First-principles data

r2SCAN predicts that MgZn$_{6}$Y$_{2}$ [P-3m1, trigonal] has a volume of 18.7 Å³ per atom. r2SCAN gives AlFeO$_{4}$ [P2$_{1}$/c, monoclinic] (in the RuAlO$_{4}$ lattice) a magnetic moment of 0.51 μB per atom. WC gives Ca$_{3}$STe$_{2}$ [I4/mmm, tetragonal] a hole mass (harmonic mean over directions) of 0.332 m_e. HSE06 predicts that BaZn$_{2}$SiSn [I4mm, tetragonal] has a formation energy of -0.35 eV per atom. PET-OMat-S (machine-learned potential) gives GaZnPt$_{6}$ [Cmmm, orthorhombic] a formation energy of -0.31 eV per atom. r2SCAN predicts that IrRu$_{7}$ [Fmm2, orthorhombic] has a volume of 13.6 Å³ per atom. HSE06 gives AlBa$_{2}$GeP [P2$_{1}$/m, monoclinic] (remark: doubtful: it includes the strain energy of another functional's geometry) a formation energy of -0.82 eV per atom. LDA gives Ga$_{3}$AgAs$_{2}$Se$_{2}$ [P-4m2, tetragonal] a bulk modulus of 71 GPa. r2SCAN+rVV10 predicts that AgPd$_{3}$Ni [C2/c, monoclinic] has a calculated band gap of 0.00 eV. r2SCAN predicts that Cd$_{3}$MgSeTe$_{3}$ [Pmm2, orthorhombic] (-2% [010] uniaxial strain) has a longest distance from Cd to its first shell of neighbours of 2.828 Å and a mean transverse strain of 0.699 %. r2SCAN+rVV10 gives GaPdSrBa [R3m, rhombohedral] a volume of 35.8 Å³ per atom. HSE06 predicts that Si$_{3}$GeN$_{4}$O$_{2}$ [P1, triclinic] (remark: doubtful: it includes the strain energy of another functional's geometry) has an energy of mixing from Ge2N2O and Si2N2O in the Cc structure of 5.819 meV/atom.